Simulation summary

We ran rev-vdW-DF2//r²SCAN+rVV10 on the reaction In* + TMEDA(g) → In(TMEDA)* (TMEDA = tetramethylethylenediamine) at a top In atom (originally bonded to 6 F) on InF3(01-12) facet (1.17 nm² cell) (remark: not checked against measurements) and found that its ligand uptake energy (negative = exothermic) is -2.07 eV.
We ran r²SCAN+rVV10 on the reaction Al* + F* + Hdmae(g) → Al(dmae)* + HF(g) (dmae = 2-dimethylaminoethoxide) at a top Al atom (originally bonded to 3 O and 3 F) on fluorine-passivated α-Al2O3(0001) with 15.3 fluorine atoms per nm² (1.37 nm² cell) (remark: not checked against measurements) and found that its ligand uptake energy (negative = exothermic) is 0.09 eV.
When the reaction HfCl3* + F* + HCl(g) → HfCl4* + HF(g) at a top Hf atom (originally bonded to 5 F and 1 O) on a-HfO2 surface, F surface density 6.7 nm⁻² (1.19 nm² cell) is calculated with r²SCAN+rVV10 (remark: not checked against measurements; a state may be metastable; one patch of a glass that a learned potential made; the surface is metastable, as it has a lower form), the ligand uptake energy (negative = exothermic) is 0.25 eV.
We ran rev-vdW-DF2//r²SCAN+rVV10 on the reaction Cu(CNCH3)* + CNCH3(g) → Cu(CNCH3)2* at a top Cu atom (originally bonded to 3 Cl) on CuCl(110) facet (1.60 nm² cell) (remark: not checked against measurements; the whole slab distorted, so it may not be the real surface) and found that its ligand uptake energy (negative = exothermic) is -1.19 eV.
We ran HSE06-D3(BJ)//r²SCAN+rVV10 on the reaction Ti* + H(Me2amd)(g) → Ti(Me2amd)* + H* (on O) (Me2amd = N,N'-dimethylacetamidinate) at a top Ti atom (originally bonded to 5 O) on pristine anatase TiO2(101) (1.55 nm² cell) (remark: not checked against measurements; a state may be metastable) and found that its ligand uptake energy (negative = exothermic) is -1.15 eV.
When the reaction Sn(PMe3)* + PMe3(g) → Sn(PMe3)2* at a top Sn atom (originally bonded to 6 F) on SnF4(001) (1.65 nm² cell) is calculated with ωB97M-V//r²SCAN+rVV10 (remark: not checked against measurements; a state may be metastable), the ligand uptake energy (negative = exothermic) is 0.30 eV.
When the reaction AlH2* + F* + H2(g) → AlH3* + HF(g) at the added Al atom (originally bonded to 5 F) on (01-12) face of α-AlF3 after addition of one AlF3 formula unit (1.92 nm² cell) is calculated with ωB97M-V//r²SCAN+rVV10 (remark: not checked against measurements; a state may be metastable), the ligand uptake energy (negative = exothermic) is 2.30 eV.
When the reaction Si* + F* + Si(CH3)3(OCH3)(g) → Si(OCH3)* + SiF(CH3)3(g) at a top Si atom (originally bonded to 3 O and 1 F) on α-cristobalite SiO2(101) with 4.9 F per nm² (1.63 nm² cell) is calculated with ωB97M-V//r²SCAN+rVV10 (remark: not checked against measurements), the ligand uptake energy (negative = exothermic) is -0.29 eV.
We ran RPBE//r²SCAN+rVV10 on the reaction Zr(CF3COO)2* + F* + CF3COOH(g) → Zr(CF3COO)3* + HF(g) at a top Zr atom (originally bonded to 6 F) on β-ZrF4(100) surface (1.54 nm² cell) (remark: not checked against measurements) and found that its ligand uptake energy (negative = exothermic) is 0.87 eV.
We ran HSE06-D3(BJ)//r²SCAN+rVV10 on the reaction Zn(acac)* + F* + Sn(acac)2(g) → Zn(acac)2* + SnF(acac)(g) at a top Zn atom (originally bonded to 4 F and 1 O) on fluorinated (10-10)-oriented wurtzite ZnO, fluorine areal density 11.9×10¹⁴ cm⁻² (1.34 nm² cell) (remark: not checked against measurements; crowded by its periodic images; the surface is metastable, as it has a lower form) and found that its ligand uptake energy (negative = exothermic) is -0.75 eV.
We ran rev-vdW-DF2//r²SCAN+rVV10 on the reaction Sr* + F* + H2(g) → SrH* + HF(g) at a top Sr atom (originally bonded to 7 F) on SrF2(111) facet (1.29 nm² cell) (remark: not checked against measurements) and found that its ligand uptake energy (negative = exothermic) is 2.44 eV.
When the reaction Ga* + F* + Hacnac(g) → Ga(acnac)* + HF(g) (acnac = 4-iminopent-2-en-2-olate) at a top Ga atom (originally bonded to 3 F and 2 O) on fluorinated β-Ga2O3(010), with 11.6 F per nm² (1.37 nm² cell) is calculated with HSE06-D3(BJ)//r²SCAN+rVV10 (remark: not checked against measurements; the surface is metastable, as it has a lower form), the ligand uptake energy (negative = exothermic) is -1.40 eV.